First-principles data

At the HSE06-D3//r2SCAN+rVV10 level, atomic F adsorbed on diamond(111), with one H on each top C atom (1.14 adsorbates per nm²) (remark: not checked against measurements; the program warned about an electronic state; the gap nearly closes, so it's sensitive to the cell and method; at best metastable, as a reacted form is lower in r2SCAN+rVV10) shows an E_ads (negative for stable adsorption) of -0.90 eV and a ΔE_ads relative to ½ F2(g) of -0.12 eV.

According to G₀W₀@r2SCAN + r2SCAN+rVV10 relaxation energies, phosphorus at the zinc position (P_Zn) in zinc telluride [No. 216] (remark: spin-orbit coupling matters here, and is left out; not converged with the cell's size; not checked against measurements) has a (+/0) defect level above the top of the valence band of 1.30 eV and a (2-/3-) defect level above the top of the valence band of 2.20 eV.

According to ωB97M-V//ωB97X-D3(BJ), the gas-phase reaction e + Os(OH) → OH⁺ + Os + 2e (remark: not checked against measurements; includes a large, rough spin-orbit shift) has a thermodynamic threshold energy at 0 K of 16.54 eV.

According to HSE06 (partly with r2SCAN force constants) + T-matrix and Boltzmann transport, hydrogen at an interstitial site (H_i) in beta-trisilicon tetranitride (q = -1, defect density 1×10²⁰ cm⁻³, without phonon-carrier scattering, orientational average) (remark: the same calculation in r2SCAN missed its lab check on dopants that give free carriers; the defect's scattering is probably a little low; this method makes the pure crystal's conductivity far too high) has a LTC at 300 K with the defect modelled as massless and altering only the interatomic force constants of 141 W/(m·K).

At the HSE06 on r2SCAN geometries level, an O atom (bonded to 4 In; 3.60 Å from the defect) at interstitial H (charge +1; as a hydroxyl; nearest metals In at 2.5 Å, In at 2.5 Å, In at 2.7 Å, In at 2.8 Å and In at 2.9 Å) in In2O3 (amorphous) (remark: such values missed their lab check; a learned potential made the glass) shows a nuclear quadrupole coupling constant C_Q of ¹⁷O of 2.14 MHz.

According to r2SCAN+rVV10 with spin–orbit coupling, monolayer 1T-HfSe2 (free-standing) containing O2_Se (remark: a shallow level, mostly set by the cell's size; depends on the cell's size; one charge is never the lowest in HSE06 (negative U); such values missed their lab check) has a (-/2-) defect level above the top of the valence band of 0.47 eV, a (-/2-) defect level below the bottom of the conduction band of 0.31 eV and a defect level ε(-1/-2) with respect to the vacuum level of -5.24 eV.

According to r2SCAN, a-In-Zn-O (In:Zn = 1:5) containing an F_i defect (q = -1, fluoride, d(F–Zn) = 1.95 Å, 2.04 Å, 2.10 Å) (remark: a learned potential made the glass) has a highest harmonic frequency from a partial Hessian of the defect atoms only of 431 cm^-1 and a Bader charge of that F of -0.80 e.

At the HSE06 level, Fe on Hf's site in monoclinic HfO2 [P21/c] (charge -2, spin 2, about C1 symmetry, nucleus: O with 2 Hf at 1.98 to 2.05 Å and 1 Fe at 2.09 Å, 2.09 Å from the atom with the most spin) shows a PAW-sphere p spin population of the atom of 0.023 electrons.

According to LAK on r2SCAN geometries, an O atom (bonded to 2 In, 1 Ga and 1 Zn at 1.82 to 2.65 Å) in amorphous InGaZnO4 of low density (5.24 g/cm³) (defect-free, quenched sample 6) (remark: such values missed their lab check; a learned potential made the glass) has a nuclear quadrupole coupling constant C_Q of ¹⁷O of -3.90 MHz.

According to PBEsol, F replacing O in the Ru(0001) / a-SiO2 / Ru(0001) stack with 1.1 O atoms per nm² in excess (2.4 Å from the outermost electrode layer at interface 1, site with 1 Ru + 1 Si nearest neighbours, areal density 10.5×10¹³ cm⁻²) (remark: one site in one model; not checked against measurements) has a formation energy with EF at the electrode Fermi level, relative to F2 and O2 molecules of -0.51 eV.

According to HSE06, interstitial W in monoclinic ZrO2 [P21/c] (in the lowest form on its migration path) (remark: a rival form or path lies close; not checked against measurements) has a relaxation volume at charge +2, Fermi level at the top of the valence band of 14.0 Å³ and a relaxation volume ΔV_rel of the +2 charge state, Fermi energy at the conduction band edge of 12.9 Å³.

At the ωB97X-D3(BJ) level, the gas-phase protolysis Ir(acac)(CO)2 + HN(CH3)2 → Ir(N(CH3)2)(CO)2 + Hacac (Hacac: acetylacetone (enol), acac: acetylacetonate) shows a first reactant's reacting Ir–O bond length of 2.04 Å, a Mayer bond order of the first reactant's reacting iridium–oxygen bond of 0.94, a q_Hirshfeld(Ir) in the first reactant of 0.09 e, a bond distance d(H–N) (reactant 2, reacting bond) of 1.01 Å and a Mayer bond order in reactant 2 of the H–N bond involved in the reaction of 0.98.

At the one-shot HSE06 on r2SCAN+rVV10 orbitals and geometries level, a β-Ga2O3 film (C2/m phase, (001) orientation, free-standing, 6 cation layers) (indices based on a 12.2 × 3.0 × 5.8 Å unit cell, -2% in-plane biaxial strain, no adsorbates) (remark: not checked against measurements; the k-mesh can miss a band edge) shows an Eea relative to the bulk conduction-band edge (mean of both sides) of 4.91 eV.

According to r2SCAN + Boltzmann transport with a constant mean free path, WBe12 [No. 139] (structure optimized with r2SCAN) (remark: this method missed its lab check; a component's sign depends on the scattering that is assumed; the bands' parts of the mean Hall coefficient nearly cancel, so unequal scattering could change even its sign) has an ordinary RH (B ∥ a, B → 0, 295 K) of -0.488 ×10⁻¹⁰ m³/C, an ordinary Hall coefficient R0 in the low-field limit (T = 295 K, H ∥ c, negative for electrons) of 1.14 ×10⁻¹⁰ m³/C and an ordinary Hall coefficient R0 in the weak-field limit at 295 K, averaged over directions (negative for electron-like carriers) of 0.054 ×10⁻¹⁰ m³/C.

At the r2SCAN level, cobalt substituted for aluminum at the (112)[1-10] symmetrical tilt grain boundary in theta-CuAl2 (replacing aluminum 0.5 Å from the grain-boundary plane, one solute atom for every 0.83 nm²) (remark: not checked against measurements; a lower, rearranged form isn't counted; the solute relaxes over 1 Å off that site) shows an E_seg vs. substitutional solute in bulk CuAl2 (E_seg < 0: segregation favored) of -0.93 eV.

According to transition-state theory on optB88-vdW//r2SCAN+rVV10, the reaction Ru(dmbd)(CO)3 → C9H9O3Ru* + H* (by C-H scission; Ru(dmbd)(CO)3 = tricarbonyl(2,3-dimethylbutadiene)ruthenium) at a full inhibitor layer of trimethoxy(propyl)silane (bound by Si(nPr)(OMe)3 → SiC6H15O3* + ½ H2; 1.9 per nm²) on bare Ru(0001) (1.57 nm² cell, gas at 10 Pa) (remark: not checked against measurements; an unconfirmed saddle; assumes that the H is carried off; the inhibitors move aside, over an unknown barrier; with estimated vibrations) has a base-10 logarithm of the per-site net rate in s⁻¹ at 150 °C, assuming no competing reactions of -13.7, a base-10 logarithm of the per-site net rate in s⁻¹ at 250 °C, assuming no competing reactions of -11.6 and a base-10 logarithm of the per-site net rate in s⁻¹ at 350 °C, assuming no competing reactions of -10.2.

According to PBEsol + Boltzmann transport with a constant mean free path, low-temperature Ni3Sn2 (after r2SCAN structural relaxation, unit cell with b < a < c) (remark: the same calculation in r2SCAN missed its lab check) has an ordinary RH (B ∥ a, B → 0, 295 K) of 1.05 ×10⁻¹⁰ m³/C, a 295 K ordinary Hall coeff. (low field, B along b, − for electrons, + for holes) of 2.81 ×10⁻¹⁰ m³/C, an ordinary Hall coefficient R0 in the low-field limit (T = 295 K, H ∥ c, negative for electrons) of 0.116 ×10⁻¹⁰ m³/C and an ordinary Hall coefficient R0 in the weak-field limit at 295 K, averaged over directions (negative for electron-like carriers) of 1.32 ×10⁻¹⁰ m³/C.

According to rev-vdW-DF2, an ordered monolayer of the carboxylic acid C19H38O2 (R-COOH → RCOO* + H*, R = octadecyl, H* on a surface anion) on bare anatase TiO2(101) slab (coverage 5.17 molecules nm⁻², 2 per surface cell) (remark: this kind of calculation missed its lab check) has an adlayer thickness from the outermost atom of the uncoated surface to that of the adsorbates, disregarding hydrogen of 23.2 Å.

At the r2SCAN+rVV10//rev-vdW-DF2 level, the reaction CuO(dmap)* → CuO* + dmap* on Cu(111) (dmap: 1-dimethylamino-2-propoxide) (remark: the same calculation in rev-vdW-DF2 missed its lab check) shows a reaction barrier measured from the adsorbed reactant of 0.95 eV.

According to r2SCAN+rVV10 with HSE06 band edges, arsenic at the antimony position (As_Sb) in zinc-blende gallium(III) antimonide [No. 216] (best-case growth conditions for incorporation, μ_As = -0.46 eV and μ_Sb = 0 eV with the elemental standard states as zero) (remark: an unsure finite-size correction; the defect may not keep this charge in a larger cell; not checked against measurements) has an E_f(q = -1, EF = E_VBM) of 1.71 eV.

According to PBE0-D3(BJ)//ωB97X-D3(BJ), the gas-phase dissociation HfEt(NMe2)2 → HfEt(NMe2) + NMe2 (remark: not checked against measurements; the spin-orbit correction may lower a closed shell slightly too much) has an energy required to break the bond at T = 0 K of 3.88 eV.

According to PBEsol on rescaled r2SCAN geometries, an unsupported nanowire of diameter 0.48 nm with its axis along [001], made of dimolybdenum nitride [No. 141] (12 atoms/cell, cell formula Mo8N4) (remark: not checked against measurements) has a formation energy per atom relative to the parent bulk crystal at 0 K of 1.679 eV/atom and an effective surface energy γ_eff at 0 K (excess energy per nominal area) of 2.74 J/m2.

At the ωB97X-D3(BJ) level, gaseous Ge(SiMe3)Cl3⁻ (doublet, anion of: trichloro(trimethylsilyl)germane) shows an E_ZPE of 3.131 eV.

According to one-shot HSE06 on r2SCAN+rVV10 orbitals and geometries, a slab model of the monoclinic Hf0.5Zr0.5O2 (011) surface (P21/c, free-standing, 8 cation layers) (Hf/Zr alternating plane by plane, εxx = εyy = +1.5%, unpassivated) (remark: not checked against measurements) has a surface energy γ (mean of both faces, relative to the equally strained crystal) of 1.48 J/m2, an energy relative to the unstrained bulk monoclinic (P21/c) phase of 457.1 meV per cation and an excess energy of the equally strained parent bulk over the zero-strain bulk monoclinic polymorph (P21/c) of 10.6 meV per cation.